Simulation summary

trigonal Au3In2 [P-3m1] (+1.6% (10-10) biaxial strain, out-of-plane dimension fixed) was studied in DFT (r2SCAN), where its D(E) averaged from about 0.2 eV below to about 0.2 eV above E_F equals 0.270 states/eV per atom, its elastic strain energy equals 5.699 meV/atom and its average in-plane normal stress (+ tensile, − compressive) equals 2.550 GPa.
Within EV93, Cu2PdSn [R3m] (at 2.5 GPa) is found to have a D(E) averaged from about 0.2 eV below to about 0.2 eV above E_F of 0.315 states/eV per atom.
Ni5Si [P-62m] was studied in MVS, where its D(E) averaged from about 0.2 eV below to about 0.2 eV above E_F equals 1.188 states/eV per atom.
monoclinic Gd4GeAsSe2 [P2/m] was studied in DFT (PBEsol), where its D(E) averaged from about 0.2 eV below to about 0.2 eV above E_F equals 0.504 states/eV per atom, its degree of spin polarisation around E_F equals -53.92 % and its maximum atom-resolved spin moment equals 6.772 μ_B.
tetragonal Hf4MnRh3 [P4/mmm] (+1.6% uniaxial strain parallel to [110]) was studied in r²SCAN-L, where its D(E) averaged from about 0.2 eV below to about 0.2 eV above E_F equals 0.589 states/eV per atom.
rhombohedral LaLuAsBi [R3m] (biaxial ε_∥ = +3%, (0001) plane) was studied in r²SCAN+D4, where its D(E) averaged from about 0.2 eV below to about 0.2 eV above E_F equals 0.106 states/eV per atom.
Within DFT (PBEsol), tetragonal Pt4Ni3Ga [I4/mmm] is found to have a D(E) averaged from about 0.2 eV below to about 0.2 eV above E_F of 1.204 states/eV per atom, a degree of spin polarisation around E_F of -43.69 %, a maximum atom-resolved spin moment of 0.643 μ_B and a m_L (most magnetic element) of 0.017 μ_B.
HfTi4N5 [Immm] (+1% uniaxial strain along [010], other dimensions held) was studied in DFT (r2SCAN), where its D(E) averaged from about 0.2 eV below to about 0.2 eV above E_F equals 0.405 states/eV per atom, its elastic strain energy equals 1.773 meV/atom and its uniaxial stress σ (positive in tension) equals 5.695 GPa.
Mo2CrNiN [P4/mmm] (on the lattice of Mo2CrPtN) was studied in TPSS, where its D(E) averaged from about 0.2 eV below to about 0.2 eV above E_F equals 0.970 states/eV per atom, its degree of spin polarisation around E_F equals 9.30 % and its maximum atom-resolved spin moment equals 1.701 μ_B.
Within MS1, tetragonal MoCo2Ni [P4/mmm] (remark: doubtful: the average over energy may be far from the value at the Fermi level itself, and can even change the other way) is found to have a D(E) averaged from about 0.2 eV below to about 0.2 eV above E_F of 0.888 states/eV per atom.
orthorhombic PtSi4 [Ccce] was studied in DFT (r2SCAN), where its D(E) averaged from about 0.2 eV below to about 0.2 eV above E_F equals 0.078 states/eV per atom.
Within DFT (r2SCAN), Fe2Pt3Ni2 [Cm] (-1% biaxial strain in the (010) plane) is found to have a D(E) averaged from about 0.2 eV below to about 0.2 eV above E_F of 0.777 states/eV per atom, a degree of spin polarisation around E_F of -57.68 % and a maximum atom-resolved spin moment of 3.156 μ_B.
Ta3C [Cmcm] (on the lattice of V3C) was studied in r²SCAN+rVV10, where its D(E) averaged from about 0.2 eV below to about 0.2 eV above E_F equals 0.369 states/eV per atom.
monoclinic MnCoPd2 [C2/m] was studied in rVV10, where its D(E) averaged from about 0.2 eV below to about 0.2 eV above E_F equals 1.002 states/eV per atom, its mean carrier speed at the Fermi energy equals 2.827 10⁵ m/s, its degree of spin polarisation around E_F equals -44.23 % and its maximum atom-resolved spin moment equals 3.516 μ_B.
cubic TiCu5 [F-43m] (+1% uniaxial strain parallel to [110]) was studied in r²SCAN+D3(BJ), where its D(E) averaged from about 0.2 eV below to about 0.2 eV above E_F equals 0.664 states/eV per atom, its elastic strain energy equals 0.754 meV/atom and its uniaxial stress σ (positive in tension) equals 1.968 GPa.
Within r²SCAN+SOC, hexagonal tungsten carbide (-2.4% uniaxial strain parallel to [1-100]) is found to have a D(E) averaged from about 0.2 eV below to about 0.2 eV above E_F of 0.121 states/eV per atom, an elastic strain energy of 12.62 meV/atom and a uniaxial stress σ (positive in tension) of -16.03 GPa.
Within DFT (PBEsol), cubic perovskite SrTaO3 [Pm-3m] is found to have a D(E) averaged from about 0.2 eV below to about 0.2 eV above E_F of 0.225 states/eV per atom.
Within LDA+U, fluorite-type americium dioxide (biaxial ε_∥ = +2.25%, (001) plane) (remark: doubtful) is found to have a D(E) averaged from about 0.2 eV below to about 0.2 eV above E_F of 0.575 states/eV per atom, a mean carrier speed at the Fermi energy of 3.031 10⁵ m/s and a degree of spin polarisation around E_F of 100 %.
L12 PdCu3 [Pm-3m] (-1% uniaxial strain along [111]) was studied in hybrid DFT (HSE06), where its D(E) averaged from about 0.2 eV below to about 0.2 eV above E_F equals 0.259 states/eV per atom, its mean carrier speed at the Fermi energy equals 9.967 10⁵ m/s, its elastic strain energy equals 0.650 meV/atom and its uniaxial stress σ (positive in tension) equals -1.577 GPa.
RuFeCoGa [F-43m] was studied in PBEsol+SOC, where its D(E) averaged from about 0.2 eV below to about 0.2 eV above E_F equals 0.751 states/eV per atom, its maximum atom-resolved spin moment equals 2.767 μ_B and its maximum absolute local orbital moment equals 0.068 μ_B.
Within DFT (PBEsol), 1T-palladium diselenide [P-3m1] (+2.4% uniaxial strain parallel to [0001]) is found to have a D(E) averaged from about 0.2 eV below to about 0.2 eV above E_F of 0.412 states/eV per atom, a mean carrier speed at the Fermi energy of 5.709 10⁵ m/s, an elastic strain energy of 1.854 meV/atom and a uniaxial stress σ (positive in tension) of 1.323 GPa.
Within DFT (LDA), monoclinic HfPtTe4 [P2/m] (in the TiPtTe4 lattice) is found to have a D(E) averaged from about 0.2 eV below to about 0.2 eV above E_F of 0.452 states/eV per atom.
Within DFT (LDA), cubic RhCo3N [Pm-3m] is found to have a D(E) averaged from about 0.2 eV below to about 0.2 eV above E_F of 1.332 states/eV per atom, a degree of spin polarisation around E_F of -47.61 % and a maximum atom-resolved spin moment of 1.485 μ_B.
K3O4F [I4/mmm] was studied in DFT (r2SCAN), where its D(E) averaged from about 0.2 eV below to about 0.2 eV above E_F equals 1.268 states/eV per atom.
Within DFT (LDA), tetragonal AgCuSn [I4/mmm] is found to have a D(E) averaged from about 0.2 eV below to about 0.2 eV above E_F of 0.314 states/eV per atom.
trigonal Pd3In2 [P-3m1] was studied in M06-SX, where its D(E) averaged from about 0.2 eV below to about 0.2 eV above E_F equals 0.317 states/eV per atom.
tetragonal ReCoIn [I4mm] (in the MnCoIn lattice) was studied in DFT (LDA), where its D(E) averaged from about 0.2 eV below to about 0.2 eV above E_F equals 0.983 states/eV per atom and its mean carrier speed at the Fermi energy equals 2.688 10⁵ m/s.
tetragonal Y2Ni3MnGe4 [P-4m2] (biaxial ε_∥ = -1.6%, (001) plane) was studied in DFT (PBEsol), where its D(E) averaged from about 0.2 eV below to about 0.2 eV above E_F equals 0.568 states/eV per atom, its maximum atom-resolved spin moment equals 2.348 μ_B and its average in-plane normal stress (+ tensile, − compressive) equals -2.509 GPa.
VTaSiC3 [P3m1] (-0.5% uniaxial strain along [1-100]) was studied in DFT (r2SCAN), where its D(E) averaged from about 0.2 eV below to about 0.2 eV above E_F equals 0.434 states/eV per atom, its elastic strain energy equals 0.305 meV/atom and its uniaxial stress σ (positive in tension) equals -1.526 GPa.
Within DFT (r2SCAN), Mn2Fe3Ni2 [I4mm] (-1% biaxial strain in the (110) plane) (remark: doubtful: the average over energy may be far from the value at the Fermi level itself, and can even change the other way) is found to have a D(E) averaged from about 0.2 eV below to about 0.2 eV above E_F of 0.864 states/eV per atom.
cubic Ti3GaC [Pm-3m] was studied in r²SCAN-L, where its D(E) averaged from about 0.2 eV below to about 0.2 eV above E_F equals 0.617 states/eV per atom.
Within DFT (LDA), trigonal Pd2AuAgSn4 [P-3m1] (+0.5% uniaxial strain parallel to [0001]) is found to have a D(E) averaged from about 0.2 eV below to about 0.2 eV above E_F of 0.373 states/eV per atom.